DFT results

Ni3AgIn2Bi in Cm | BLYP | electronic density of states near the Fermi level (within about 0.2 eV): 0.594 states/eV per atom
MgCdZnSe3 in P6_3mc, at a pressure of 6 GPa | DFT-PBEsol | mean atomic volume: 23.2 Å³/atom
Rb2K2Ag2AsP in P1, P1 order with 50% unlike pairs | DFT-PBEsol | ΔE relative to the Pm configuration: 0.211 meV/atom
Mg2Nb2O7 in C2/m | DFT-PBEsol | hole effective mass mh* harmonically averaged over directions: 1.524 m_e
KB6 in Pm-3m | DFT-HSE06 | Poisson's ratio from the Hill-averaged bulk and shear moduli: 0.178 | longitudinal sound speed in the polycrystalline material: 11.27 km s⁻¹ | transverse sound velocity vt of the polycrystalline aggregate: 7.051 km s⁻¹ | Debye temperature derived from elastic moduli: 1051 K
CoTi3Cu4 in P4mm, +5.4% shear strain between [110] and [001] | DFT (LDA) | electronic density of states near the Fermi level (within about 0.2 eV): 1.053 states/eV per atom
Fe3Pd5 in P4/mmm, [100] axis strained by -2.4%, remaining dimensions unchanged | DFT-r2SCAN | magnetic moment: 1.38 μB/atom
TmBi2O4Cl in P4/mmm | LDA+U | magnetic moment: 0.25 μB/atom